DFT results

1. orthorhombic MnIrNiAl (space group Pmmm, No. 47): PBEsol+DMFT largest long-lived d-shell local moment in the paramagnetic state 3.589 μ_B, largest equal-time local magnetic moment of any d shell 3.740 μ_B
2. orthorhombic IrCo3 (space group Imm2, No. 44): PBEsol+DMFT largest long-lived d-shell local moment in the paramagnetic state 0.641 μ_B, largest equal-time local magnetic moment of any d shell 1.594 μ_B, quasi-particle mass in units of the bare band mass 1.925
3. orthorhombic Mn4CuPdNi2 (space group Cmmm, No. 65), at 10 GPa: PBEsol+DMFT largest long-lived d-shell local moment in the paramagnetic state 2.651 μ_B, largest equal-time local magnetic moment of any d shell 3.075 μ_B
4. tetragonal NiPt5 (space group P4/mmm, No. 123): PBEsol+DMFT largest long-lived d-shell local moment in the paramagnetic state 0.326 μ_B, largest equal-time local magnetic moment of any d shell 1.053 μ_B, quasi-particle mass in units of the bare band mass 1.189
5. trigonal Fe2Co (space group P-3m1, No. 164), +2.4% biaxial strain in the (0001) plane: PBEsol+DMFT largest long-lived d-shell local moment in the paramagnetic state 2.021 μ_B, largest equal-time local magnetic moment of any d shell 2.476 μ_B
6. VAu2 (space group Cmcm), -3% uniaxial strain along [100]: PBEsol+DMFT largest long-lived d-shell local moment in the paramagnetic state 2.136 μ_B, largest equal-time local magnetic moment of any d shell 2.697 μ_B
7. orthorhombic CrTiTaC3 (space group Imm2, No. 44): PBEsol+DMFT largest long-lived d-shell local moment in the paramagnetic state 1.469 μ_B, largest equal-time local magnetic moment of any d shell 2.329 μ_B
8. monoclinic AgCrTe2 (space group Cm, No. 8): PBEsol+DMFT (remark: not the ground state) largest long-lived d-shell local moment in the paramagnetic state 3.448 μ_B, largest equal-time local magnetic moment of any d shell 3.644 μ_B